{"formula": "full-Heusler TiFe2Ge", "sg": "Fm-3m", "xc": "BEEF-vdW", "formation enthalpy [eV/atom]": -0.46}
{"formula": "Pb3Se2Te", "sg": "Imm2", "case": "on the lattice of Hg3Se2Te", "xc": "DFT (PBEsol)", "minimum optical phonon frequency ω_min at the Γ point (imaginary modes negative) [1/cm]": 23.26}
{"formula": "hexagonal ScHf3Zr2", "sg": "P-62m", "xc": "optB88-vdW", "remark": "doubtful: it includes the strain energy of another functional's geometry", "formation enthalpy [eV/atom]": -0.05}
{"formula": "tetragonal AuPd2Zn", "sg": "P4/mmm", "xc": "r²SCAN+SOC", "average volume per atom [A^3/atom]": 15.2}
{"formula": "monoclinic BaTaNbO6", "sg": "Cm", "case": "uniaxial strain ε = +1.5% along [001]", "xc": "RS-DDH", "calculated smallest direct gap [eV]": 6.197}
{"formula": "trigonal Mn2FeHf3Sb6", "sg": "P-31m", "xc": "r2SCAN meta-GGA", "magnetic moment per atom [μB per atom]": 0.97}
{"formula": "tetragonal MgIr2Al3", "sg": "P4/mmm", "xc": "DFT (PBEsol)", "formation enthalpy [eV/atom]": -0.59}
{"formula": "orthorhombic TaNbAsP", "sg": "Pmm2", "case": "(001) biaxial strain, ε = -3%", "xc": "HSE06 hybrid DFT", "D(E) averaged from about 0.2 eV below to about 0.2 eV above E_F [states/eV per atom]": 0.103, "energy relative to the unstrained structure [meV atom⁻¹]": 36.70, "direction-averaged in-plane stress σ_ip (positive for tension) [GPa]": -11.98}
{"formula": "rhombohedral PdPtF6", "sg": "R-3", "xc": "HSE06 hybrid DFT", "remark": "doubtful: it relaxed to a cell whose proportions differ from the given one's by over 8%", "D(E) averaged from about 0.2 eV below to about 0.2 eV above E_F [states/eV per atom]": 0.560}
{"formula": "tetragonal IrPdNi2Si2", "sg": "P4mm", "xc": "DFT-LDA", "formation enthalpy [eV/atom]": -0.66}
{"formula": "cubic NiCuAl2", "sg": "Fm-3m", "xc": "rSCAN", "D(E) averaged from about 0.2 eV below to about 0.2 eV above E_F [states/eV per atom]": 0.218, "mean magnitude of the group velocity on the Fermi surface [10⁵ m/s]": 10.67}
{"formula": "cubic TiRhNiAl", "sg": "F-43m", "xc": "r2SCAN meta-GGA", "lattice parameter along the a axis [Å]": 5.981, "density [g/cc]": 7.339, "average nearest-neighbor distance ⟨d_NN⟩ [Å]": 2.590}